Computed values

triclinic sodium lithium tin oxide Na3LiSn2O6 (space group #1); HISS (remark: doubtful: it includes the strain energy of another functional's geometry); enthalpy of mixing ΔH_mix from the C2/c end members Na2SnO3 and Li2SnO3 18.70 meV per atom